First-principles data

Cs2WS4 (Pnma, orthorhombic); HSE06+D3; calculated band gap 3.01 eV
Ca3Mg3Te2O12 (R3, rhombohedral); r2SCAN+rVV10; B0 116 GPa
FeWO4 (Cmmm, orthorhombic); r2SCAN+U; calculated direct band gap 1.23 eV
Zr16N17(0001) surface (P-3m1, trigonal); r²SCAN (remark: on (0001), O next to Zr, H to N); r²SCAN barrier height Eb for dissociative chemisorption of gaseous H2O 0.43 eV; dissociation barrier of adsorbed H2O (r2SCAN) 0.77 eV; r2SCAN TS energy for H2O dissociation relative to the gas-phase molecule and clean surface 0.43 eV
orthorhombic CaHfO3(001) surface; r2SCAN+rVV10; surface energy per unit area 1.62 J/m²
Cd3O2S (Cc, monoclinic), NM calculation; r²SCAN; density 5.91 g/cm3; E_coh 2.99 eV per atom
LiFeVO4 (Imma, orthorhombic); r2SCAN+U; average volume per atom 10.3 A^3/atom
BaPbS2 (C2/c); r2SCAN+rVV10; rigidity modulus 19 GPa; Young's modulus E 50 GPa
Ba6SrCuSn8O24 (Cm, monoclinic); r2SCANh; decomposition energy (negative if stable) 40 meV per atom
Ge2Ir4O3 (P-1, triclinic); r²SCAN; density 12.11 g/cm3; decomposition energy (negative if stable) 326 meV per atom; E_coh 5.60 eV per atom; total DOS at the Fermi energy 0.36 per eV per atom
Cs2InGaF6 (P1, triclinic); r²SCAN; density 4.52 g/cm3; decomposition energy (negative if stable) 57 meV per atom; E_coh 3.96 eV per atom
Ho2Ge2O7(20-1) surface (C2/m, monoclinic); r²SCAN; surface energy per unit area 1.12 J/m²
BiAlTe3 (P21/m); r2SCAN+rVV10; B0 18 GPa
CsInBi (P4/nmm, tetragonal); r2SCAN+rVV10; formation energy -0.43 eV per atom
Sc3InO2 (Pmmn); r²SCAN; net magnetic moment μ 0.00 μB/atom
La6Ni2Bi (Immm), (110) surface, no spin; r²SCAN; surface energy per unit area 0.57 J/m²